Calculated properties

MgSc6HfO12 [#5] by rSCAN (remark: doubtful: it includes the strain energy of another functional's geometry) -> formation energy from the elements -3.6 eV atom⁻¹
Mg3ZnSn2Si2O12 [#146] by MACE-MPA-0+D3(BJ) (machine-learned potential) -> formation energy from the elements -2.5 eV atom⁻¹
GeSn2N4 [#11] by RPBE (remark: doubtful: it includes the strain energy of another functional's geometry) -> formation energy from the elements 0.4 eV atom⁻¹
TiTaC [#156] by PBEsol -> formation energy from the elements -0.6 eV atom⁻¹